| Compound | Space group | Case | Method | Remark | Result |
|---|---|---|---|---|---|
| CdCs3H5 | I4/mcm, tetragonal | - | r2SCAN | - | hole polaron coupling constant (Froehlich alpha) 3.50; hole polaron binding energy 191 meV; hole polaron effective mass 1.9 m_0; mean energy of the longitudinal polar phonons 52 meV |
| Ag2GeTeO6 | R3, rhombohedral | - | r²SCAN + SOC | The undoped crystal's own electrons and holes change the coefficient by 10 μV/K or more up to 10¹⁸ per cm³ at 600 K and up to 10¹⁹ at 900 K, and the second set's often at heavier doping and lower temperature too. Those values, of which some even have their sign reversed, hang on the gap, and on giving electrons and holes the same relaxation time. r2SCAN usually makes a gap too narrow. HSE06 gives these bands a gap of 1.97 eV | undoped electrical conductivity over relaxation time along the a axis at 600 K 0.0058 ×10¹⁸ per Ω m s; undoped electrical conductivity over relaxation time along the a axis at 900 K 0.13 ×10¹⁸ per Ω m s; undoped electrical conductivity over relaxation time along the c axis at 600 K 0.0061 ×10¹⁸ per Ω m s; undoped electrical conductivity over relaxation time along the c axis at 900 K 0.14 ×10¹⁸ per Ω m s |
| Sr3Ga3TaSi2O14 | P321 | - | r2SCAN | - | optical permittivity ε_opt 3.23; ε_ionic 10.3; refractive index 1.80; linear birefringence 0.059; optical reflectivity at photon energies below Eg 0.081; clamped-ion polarisability 30.9 Å³ per formula unit |
| Sr2P2Se6 | P2_1/c, monoclinic | - | r²SCAN+rVV10 | - | root-mean-square displacement of strontium atoms along a at 298 K 0.133 Å; root mean square displacement (RMSD) of Sr along the crystallographic b axis at 298 K 0.119 Å; √⟨u_c²⟩ of Sr at 298 K 0.122 Å; root-mean-square displacement of phosphorus atoms along a at 298 K 0.105 Å; root mean square displacement (RMSD) of P along the crystallographic b axis at 298 K 0.102 Å; √⟨u_c²⟩ of P at 298 K 0.102 Å |
| W2GaLiO8 | P2/c, monoclinic | - | r2SCAN | - | optical permittivity ε_opt 4.40; ε_ionic 12.5; refractive index 2.10; linear birefringence 0.256; optical reflectivity at photon energies below Eg 0.125; clamped-ion polarisability 16.3 Å³ per formula unit |
| WTa8 | I4/mmm, tetragonal | - | r2SCAN | - | plasma frequency along the a axis 6.2 eV; Drude plasma energy ħω_p in the c direction 8.1 eV |
| CsGeTaS5 | P-1, triclinic | electrons as charge carriers | r²SCAN + SOC | The undoped crystal's own electrons and holes change the coefficient by 10 μV/K or more up to 10¹⁸ per cm³ at 900 K, and the second set's often at heavier doping and lower temperature too. Those values hang on the gap, and on giving electrons and holes the same relaxation time. r2SCAN usually makes a gap too narrow. HSE06 gives these bands a gap of 1.70 eV | S at carrier concentration 1e+18 cm⁻³ and T = 300 K -533 μV K⁻¹; S at carrier concentration 1e+19 cm⁻³ and T = 300 K -335 μV K⁻¹; S at carrier concentration 1e+20 cm⁻³ and T = 300 K -143 μV K⁻¹; S at carrier concentration 1e+21 cm⁻³ and T = 300 K -21 μV K⁻¹ |
| AlGa7P8 | F-43m, cubic | P 2p core-level photoemission, reference: CoP, in space group 62 | r2SCAN | - | electron binding energy with the valence band edge Ev taken as zero 127.86 eV; core-level binding energy shift -1.64 eV; core-level shift excluding final-state screening -2.16 eV; final-state part of the XPS binding energy shift 0.52 eV |
| cinnabar-type mercury(II) oxide | - | - | r2SCAN | signs depend on the cell's orientation | SHG coefficient d11 -13.4 pm/V |
| FeCaP2O7 | P-1, triclinic | 300 K | r²SCAN+U | - | κL ∥ a (within one 100 nm grain) 1.9 W/m-K; intragranular κ_lat along the b axis (grain size 100 nm) 1.4 W/m-K; lattice contribution to the thermal conductivity along c within one grain of size 100 nm 1.3 W/m-K |
| silver copper sulfide | Pnma, orthorhombic | electrons as charge carriers | HSE06 + SOC | - | S at carrier concentration 1e+18 cm⁻³ and T = 300 K -441 μV K⁻¹; S at carrier concentration 1e+19 cm⁻³ and T = 300 K -247 μV K⁻¹; S at carrier concentration 1e+20 cm⁻³ and T = 300 K -96 μV K⁻¹; S at carrier concentration 1e+21 cm⁻³ and T = 300 K -66 μV K⁻¹ |
| Ta3LuO9 | Pnma, orthorhombic | - | r2SCAN | - | vibrational Helmholtz free energy at 50 K 70 meV per atom; vibrational Helmholtz free energy at 100 K 69 meV per atom; vibrational Helmholtz free energy at 200 K 60 meV per atom; vibrational Helmholtz free energy at 298 K 43 meV per atom; vibrational Helmholtz free energy at 600 K -41 meV per atom; vibrational Helmholtz free energy at 1000 K -208 meV per atom |